First-principles data

r²SCAN+rVV10 gives SO2 adsorbed on Ir(111), with a quarter layer of O in fcc hollows (2×2) (coverage 0.98 per nm², intact) (remark: a bond of the surface opens) a shortest interfacial O-Ir bond, adsorbate O to substrate Ir of 2.06 Å, a shortest interfacial S-O bond, adsorbate S to substrate O of 1.54 Å and a largest change in S–O bond distance upon adsorption of 0.106 Å.